Relaxed structures from a DFT study of the In vacancy at the In core of the 30° Shockley partial in InP (F-43m)

They can include metastable forms and reference structures, such as a clean host or a free molecule. Learned potentials proposed many of the starting structures, and made any amorphous part.

The defect in the dipole's cell (In287P288, charge -3), relaxed in r2SCAN:
575
Lattice="22.3452 -20.4671 0.9988 21.172 20.4671 -0.9253 0 0 16.707" pbc="T T T"
P 13.009 9.815 -0.425
In 15.426 10.695 -0.309
In 29.923 10.669 -0.329
P 15.44 13.264 -0.318
P 17.896 6.39 -0.236
P 25.147 6.381 -0.192
In 20.312 7.232 -0.195
In 27.55 7.24 -0.242
P 20.291 9.787 -0.209
P 27.524 9.793 -0.246
In 22.704 10.641 -0.198
P 22.713 13.195 -0.154
In 17.877 14.07 -0.185
In 25.122 14.059 -0.187
In 25.214 3.827 -0.132
P 17.951 16.623 -0.087
P 25.16 16.609 -0.096
In 22.946 0.414 0.019
In 20.375 17.48 -0.044
P 13.35 -0.43 0.075
In 28.027 -2.97 0.207
P 33.009 -3.692 0.329
In 13.47 -2.978 0.255
In 32.963 -6.279 0.444
P 11.107 -3.877 0.436
In 11.149 -6.406 0.452
P 8.747 -7.26 0.633
In 6.393 -2.969 0.767
In 35.469 -2.843 0.763
P 6.517 -0.42 0.961
In 4.156 0.438 0.995
P 42.916 -0.431 1.139
P 35.661 -0.304 1.087
In 40.512 0.424 1.168
P 4.42 2.994 1.272
In 6.885 3.794 1.35
P 6.931 6.372 1.44
In 35.934 3.908 1.541
P 35.967 6.458 1.584
In 9.365 7.207 1.61
In 11.795 10.696 1.644
P 11.879 2.922 1.739
P 33.533 3.117 1.718
In 31.169 7.261 1.702
P 31.141 9.813 1.732
P 9.792 -0.564 1.788
In 14.277 3.822 1.84
P 14.241 6.39 1.752
P 28.77 6.392 1.835
In 16.658 7.25 1.831
P 16.645 9.815 1.792
P 19.182 2.973 1.944
In 28.826 3.836 1.905
P 21.528 6.375 1.9
In 23.938 7.227 1.898
P 23.91 9.781 1.888
In 26.317 10.638 1.851
In 19.069 10.651 1.87
P 19.087 13.209 1.907
P 26.311 13.188 1.891
In 21.506 14.062 1.937
P 31.296 -0.437 1.969
P 26.432 2.97 1.955
In 21.593 3.819 1.965
P 21.567 16.617 2.04
In 23.986 17.484 2.013
P 16.905 -0.422 2.133
P 24.206 -0.44 2.093
In 19.313 0.42 2.107
In 26.612 0.417 2.054
P 21.941 -3.834 2.247
In 12.061 0.37 2.155
P 19.512 -17.479 2.316
In 21.921 -16.626 2.276
In 22.001 -6.391 2.332
P 29.248 -3.832 2.332
In 17.064 -2.975 2.273
In 24.357 -2.993 2.252
In 33.58 0.622 2.284
P 22.004 -14.062 2.352
In 17.204 -13.192 2.413
In 24.423 -13.215 2.359
P 24.45 -10.651 2.377
P 17.206 -10.635 2.432
In 19.613 -9.791 2.381
In 26.875 -9.812 2.418
P 19.589 -7.234 2.35
P 26.867 -7.248 2.375
In 14.734 -6.379 2.431
In 29.29 -6.392 2.442
P 14.667 -3.824 2.364
In 31.673 -2.946 2.358
P 31.73 -10.676 2.55
In 9.918 -2.945 2.54
In 12.367 -9.777 2.556
P 12.33 -7.221 2.564
P 34.163 -7.192 2.569
In 7.543 -6.422 2.739
In 36.598 -6.354 2.785
P 7.556 -3.888 2.824
P 36.644 -3.793 2.873
In 39.099 -2.994 3.015
P 2.985 -0.423 3.108
In 7.878 0.396 3.068
In 0.582 0.429 3.182
P 39.35 -0.449 3.262
In 36.955 0.378 3.268
P 8.102 2.948 3.469
P 37.089 2.958 3.59
P 10.579 6.319 3.731
In 34.777 7.287 3.683
In 10.564 3.725 3.755
In 32.39 3.977 3.83
P 32.353 6.506 3.812
In 12.994 7.221 3.822
P 13.003 9.8 3.755
In 29.942 10.64 3.845
P 17.885 6.378 3.928
In 27.567 7.238 3.93
P 27.531 9.791 3.929
In 15.426 10.66 3.878
P 15.445 13.225 3.894
P 15.522 2.969 3.96
P 30.041 2.969 3.972
In 17.941 3.819 4.012
In 25.226 3.818 4.041
P 25.161 6.376 3.981
In 20.302 7.228 3.977
P 20.285 9.785 3.957
In 22.698 10.642 3.974
P 22.712 13.199 4.016
In 17.876 14.058 4.002
In 25.123 14.061 3.989
In 30.15 0.391 4.109
P 22.823 2.967 4.058
P 17.932 16.613 4.118
P 25.174 16.617 4.086
In 20.357 17.474 4.141
P 27.759 -0.453 4.186
P 20.589 -0.433 4.177
In 15.648 0.416 4.211
In 22.993 0.414 4.174
P 18.31 -3.835 4.349
In 20.713 -2.987 4.323
P 13.229 -0.432 4.339
P 23.121 -17.475 4.364
In 18.311 -16.639 4.418
In 25.552 -16.628 4.362
In 20.797 -13.217 4.446
P 23.215 -7.246 4.428
In 18.372 -6.389 4.436
P 25.576 -3.85 4.361
In 27.998 -3 4.398
P 18.389 -14.071 4.489
P 25.629 -14.062 4.451
In 28.06 -13.224 4.515
P 20.816 -10.653 4.467
P 28.093 -10.654 4.522
In 16 -9.793 4.526
In 23.231 -9.806 4.462
P 15.969 -7.241 4.498
In 25.636 -6.408 4.453
P 32.989 -3.72 4.518
In 13.457 -2.978 4.461
P 13.594 -10.635 4.614
In 30.521 -9.798 4.622
P 30.536 -7.222 4.552
In 32.957 -6.304 4.637
In 11.12 -6.356 4.668
P 11.052 -3.786 4.689
P 8.742 -7.277 4.813
In 6.422 -3.003 4.946
In 35.46 -2.946 4.995
In 33.62 0.621 5.102
P 6.638 -0.444 5.152
In 4.226 0.426 5.202
P 42.857 -0.433 5.321
In 40.45 0.42 5.418
P 35.869 -0.459 5.486
P 4.42 2.986 5.455
In 6.865 3.823 5.532
P 6.92 6.388 5.621
In 35.953 3.866 5.707
P 35.979 6.421 5.748
In 9.359 7.202 5.792
In 11.792 10.679 5.827
P 11.828 2.88 5.93
P 33.564 3.065 5.884
P 14.224 6.355 5.932
In 31.162 7.267 5.935
P 31.14 9.813 5.934
In 14.257 3.784 6.022
In 28.832 3.825 6.045
P 28.767 6.384 6.015
In 16.651 7.209 6.005
P 16.65 9.768 5.963
In 19.067 10.631 6.044
In 26.313 10.632 6.022
P 19.19 2.977 6.111
P 26.434 2.965 6.134
In 21.599 3.823 6.132
P 21.527 6.378 6.068
In 23.938 7.227 6.063
P 23.904 9.78 6.058
P 19.093 13.187 6.081
P 26.302 13.181 6.069
In 21.506 14.053 6.112
P 31.489 -0.386 6.19
In 19.372 0.424 6.246
P 21.566 16.609 6.21
In 23.978 17.482 6.189
P 16.984 -0.439 6.251
P 24.19 -0.444 6.288
In 26.591 0.411 6.278
P 21.93 -3.84 6.424
In 17.101 -2.991 6.435
In 24.343 -2.999 6.431
P 19.492 -17.484 6.511
In 21.908 -16.632 6.462
P 21.995 -14.067 6.534
In 24.413 -13.215 6.539
P 19.584 -7.242 6.526
In 21.995 -6.397 6.51
P 14.715 -3.866 6.51
P 29.26 -3.821 6.51
In 12.088 0.377 6.528
In 17.208 -13.204 6.591
P 24.444 -10.651 6.556
P 17.204 -10.647 6.608
In 19.61 -9.799 6.558
In 26.87 -9.811 6.603
P 26.866 -7.246 6.556
In 14.76 -6.417 6.596
In 29.292 -6.385 6.622
In 31.69 -2.918 6.558
P 31.725 -10.685 6.732
In 12.385 -9.837 6.715
P 12.367 -7.294 6.691
P 34.156 -7.214 6.757
In 7.539 -6.451 6.922
In 9.933 -3.104 6.916
In 36.591 -6.386 6.996
P 7.53 -3.909 7.033
P 36.617 -3.831 7.111
In 39.059 -2.992 7.219
P 2.953 -0.423 7.26
In 0.55 0.426 7.344
In 7.657 0.422 7.352
P 39.239 -0.441 7.505
P 8.079 2.954 7.637
In 36.824 0.423 7.733
P 9.935 -0.639 7.77
P 37.067 2.988 7.81
P 10.569 6.31 7.91
In 34.784 7.228 7.865
P 13.001 9.781 7.933
In 10.557 3.721 7.962
In 32.399 3.825 8.016
P 32.376 6.391 7.995
In 12.987 7.207 8.002
In 15.436 10.609 8.048
In 29.92 10.638 8.029
P 15.554 2.972 8.131
P 17.892 6.389 8.113
In 27.548 7.231 8.098
P 20.284 9.785 8.138
P 27.517 9.782 8.103
P 15.474 13.156 8.055
P 22.814 2.967 8.231
P 30.009 2.989 8.154
In 17.964 3.834 8.185
In 25.215 3.823 8.207
P 25.144 6.377 8.154
In 20.31 7.23 8.152
In 22.697 10.636 8.151
P 22.703 13.19 8.195
In 17.883 14.041 8.173
In 25.112 14.047 8.171
In 30.271 0.451 8.27
P 17.954 16.593 8.276
P 25.138 16.598 8.265
In 20.364 17.472 8.313
P 20.57 -0.436 8.361
P 27.853 -0.433 8.36
In 15.857 0.432 8.353
In 22.966 0.412 8.355
P 23.109 -17.48 8.547
In 25.54 -16.629 8.546
P 18.313 -3.844 8.532
P 25.574 -3.842 8.536
In 20.714 -2.99 8.504
P 13.525 -0.491 8.453
In 18.303 -16.646 8.627
P 25.62 -14.065 8.629
In 20.788 -13.219 8.63
P 20.812 -10.655 8.646
In 23.227 -9.806 8.642
P 23.212 -7.244 8.606
In 18.37 -6.4 8.616
In 25.634 -6.403 8.631
In 13.549 -3.046 8.623
In 27.994 -2.987 8.566
P 18.381 -14.076 8.677
In 28.054 -13.235 8.709
P 28.086 -10.665 8.705
In 15.993 -9.818 8.707
P 15.969 -7.262 8.682
P 30.526 -7.231 8.732
P 32.962 -3.736 8.712
P 13.591 -10.683 8.796
In 30.513 -9.806 8.803
In 11.185 -6.569 8.827
In 32.948 -6.315 8.822
P 11.23 -4.061 8.843
P 8.745 -7.29 8.995
In 6.365 -2.996 9.142
In 35.416 -2.928 9.231
P 6.428 -0.447 9.383
In 4.083 0.444 9.403
P 42.846 -0.434 9.497
In 40.427 0.404 9.615
P 4.403 2.991 9.639
In 6.869 3.787 9.738
P 6.92 6.36 9.809
P 35.722 -0.452 9.904
P 35.972 6.385 9.95
P 9.99 -0.657 10.025
In 35.967 3.815 9.983
In 9.355 7.194 9.977
In 11.786 10.672 10.002
P 11.894 2.906 10.086
P 33.549 3.043 10.146
P 14.242 6.379 10.109
In 31.156 7.258 10.071
P 31.139 9.803 10.097
In 14.299 3.815 10.194
In 28.796 3.848 10.228
P 21.529 6.382 10.248
P 28.755 6.399 10.183
In 16.664 7.231 10.195
In 23.938 7.233 10.243
P 16.649 9.788 10.166
P 23.908 9.786 10.237
In 19.069 10.636 10.227
In 26.317 10.641 10.2
P 26.317 13.191 10.243
P 19.194 2.979 10.292
P 26.411 2.967 10.303
In 21.601 3.827 10.309
P 19.088 13.189 10.268
In 21.501 14.048 10.293
P 31.363 -0.441 10.437
In 26.588 0.412 10.413
P 21.553 16.6 10.391
In 23.962 17.473 10.375
P 17.008 -0.435 10.476
P 24.187 -0.443 10.453
In 12.267 0.381 10.48
In 19.387 0.428 10.452
In 21.894 -16.636 10.647
P 21.933 -3.839 10.607
In 17.12 -2.989 10.624
In 24.347 -2.997 10.613
P 19.482 -17.499 10.711
P 21.985 -14.071 10.715
In 24.405 -13.221 10.72
P 24.436 -10.657 10.735
In 19.604 -9.804 10.739
P 26.852 -7.255 10.735
P 19.583 -7.245 10.709
In 21.994 -6.397 10.69
P 14.742 -3.873 10.718
P 29.216 -3.839 10.684
In 17.195 -13.219 10.783
P 17.198 -10.658 10.793
In 26.862 -9.819 10.784
In 14.768 -6.424 10.781
In 29.276 -6.4 10.8
In 31.642 -2.979 10.757
P 31.719 -10.693 10.911
In 12.392 -9.866 10.905
P 12.39 -7.332 10.917
P 34.16 -7.228 10.93
In 9.998 -3.115 10.863
In 33.617 0.606 10.935
In 7.551 -6.417 11.099
In 36.614 -6.442 11.134
P 7.574 -3.874 11.183
P 36.674 -3.935 11.225
In 39.08 -3.028 11.375
In 7.88 0.328 11.42
P 2.9 -0.437 11.464
In 0.527 0.431 11.524
P 39.254 -0.485 11.705
P 8.155 2.888 11.801
P 37.071 2.785 12.014
In 34.776 7.264 12.033
In 10.607 3.71 12.135
P 10.587 6.306 12.08
P 13.005 9.795 12.111
In 32.342 3.963 12.177
P 32.348 6.489 12.177
In 12.997 7.22 12.179
In 15.429 10.652 12.25
In 29.931 10.652 12.195
P 15.551 2.977 12.312
P 29.983 3.011 12.314
P 17.896 6.386 12.295
P 25.149 6.382 12.332
In 20.312 7.231 12.333
In 27.551 7.247 12.277
P 20.289 9.786 12.318
P 27.524 9.797 12.28
In 22.702 10.641 12.33
P 15.454 13.208 12.267
In 25.122 14.058 12.345
In 30.095 0.454 12.441
P 22.812 2.971 12.41
In 17.962 3.83 12.367
In 25.21 3.827 12.387
P 22.713 13.194 12.372
In 17.878 14.05 12.362
P 25.171 16.607 12.43
P 27.734 -0.448 12.548
In 36.809 0.05 12.455
In 15.759 0.426 12.529
In 22.98 0.418 12.534
P 17.94 16.596 12.476
In 20.355 17.459 12.495
P 13.389 -0.451 12.614
P 20.585 -0.433 12.555
P 23.114 -17.477 12.721
In 25.543 -16.622 12.731
P 18.319 -3.839 12.724
P 25.572 -3.844 12.723
In 20.718 -2.988 12.689
In 18.25 -16.689 12.821
P 25.624 -14.059 12.807
In 20.772 -13.23 12.812
P 20.804 -10.662 12.827
In 23.22 -9.808 12.821
P 23.21 -7.246 12.788
In 18.374 -6.394 12.799
In 25.632 -6.403 12.813
P 33.028 -3.712 12.825
In 13.503 -3.006 12.781
In 27.996 -2.992 12.757
P 18.367 -14.107 12.861
In 28.061 -13.239 12.892
P 28.091 -10.666 12.881
In 15.997 -9.804 12.889
P 15.974 -7.251 12.873
P 30.535 -7.221 12.901
P 13.596 -10.662 12.991
In 30.515 -9.795 12.979
In 11.164 -6.445 12.983
In 32.956 -6.282 12.981
P 11.144 -3.912 12.976
In 35.467 -2.562 13.104
P 8.753 -7.271 13.165
In 6.403 -2.956 13.302
P 6.549 -0.419 13.494
In 4.178 0.423 13.523
P 42.893 -0.453 13.685
In 40.499 0.373 13.775
P 4.43 2.982 13.801
P 33.615 0.661 13.855
In 6.909 3.74 13.896
In 35.939 3.827 14.044
P 6.942 6.334 13.971
P 35.927 6.392 14.11
In 9.367 7.201 14.142
P 9.802 -0.586 14.193
P 33.496 2.881 14.181
In 11.801 10.707 14.174
P 11.888 2.908 14.276
P 14.244 6.381 14.286
In 31.143 7.295 14.275
P 16.655 9.794 14.342
P 31.134 9.835 14.281
P 31.595 -0.207 14.427
In 14.286 3.813 14.375
In 28.791 3.857 14.399
P 21.531 6.38 14.428
P 28.751 6.409 14.365
In 16.663 7.235 14.372
In 23.94 7.232 14.423
P 23.91 9.786 14.416
In 19.076 10.638 14.406
In 26.318 10.643 14.38
P 19.097 13.191 14.445
P 26.316 13.192 14.42
P 19.191 2.98 14.474
P 26.406 2.975 14.485
In 21.599 3.825 14.493
In 21.51 14.051 14.47
In 23.983 17.478 14.536
P 16.965 -0.426 14.639
P 24.156 -0.446 14.649
In 19.356 0.427 14.624
In 26.543 0.421 14.623
P 21.571 16.604 14.566
In 12.065 0.348 14.676
In 21.906 -16.624 14.815
P 21.927 -3.841 14.793
In 17.09 -2.98 14.798
In 24.34 -2.998 14.795
P 19.513 -17.51 14.87
P 22.002 -14.058 14.888
In 17.17 -13.227 14.948
In 24.419 -13.201 14.894
P 24.458 -10.634 14.909
In 19.596 -9.807 14.917
P 19.577 -7.246 14.893
P 26.898 -7.212 14.907
In 21.989 -6.399 14.87
P 14.702 -3.84 14.885
P 29.335 -3.738 14.854
In 31.797 -2.827 14.852
P 17.187 -10.662 14.973
In 26.885 -9.785 14.955
In 14.752 -6.391 14.956
In 29.329 -6.327 14.965
P 31.736 -10.68 15.079
In 12.378 -9.812 15.08
P 12.361 -7.27 15.073
P 34.171 -7.181 15.094
In 9.938 -2.947 15.064
In 7.548 -6.405 15.269
In 36.578 -6.242 15.289
P 36.6 -3.667 15.313
P 7.561 -3.872 15.36
In 36.78 0.54 15.481
In 39.062 -2.946 15.553
P 2.963 -0.43 15.605
In 7.978 0.318 15.685
In 0.587 0.434 15.689
P 39.232 -0.404 15.832
P 8.143 2.905 16.01
P 37.089 3.049 16.155
In 34.762 7.275 16.213
In 10.588 3.733 16.301
In 32.381 3.829 16.319
P 10.59 6.328 16.257
P 32.368 6.396 16.306
In 13.001 7.236 16.35
P 15.544 2.981 16.491
P 29.985 3.02 16.489
In 17.954 3.831 16.546
In 30.239 0.487 16.555
P 22.813 2.969 16.594
P 20.545 -0.433 16.739
P 27.837 -0.421 16.669
In 15.723 0.427 16.704
P 23.133 -17.471 16.887
In 18.313 -16.61 16.95
In 25.562 -16.62 16.886
P 18.292 -3.831 16.901
P 25.602 -3.829 16.888
In 20.698 -2.987 16.867
P 25.636 -14.055 16.975
P 18.395 -14.047 17.022
In 20.8 -13.2 16.978
In 28.074 -13.235 17.041
P 28.102 -10.658 17.047
P 20.824 -10.639 16.999
In 23.238 -9.794 16.993
P 15.952 -7.236 17.048
P 23.227 -7.234 16.959
In 18.358 -6.387 16.976
In 25.649 -6.39 16.98
In 15.983 -9.792 17.063
In 30.526 -9.787 17.144
P 30.543 -7.206 17.076
P 13.575 -10.637 17.166
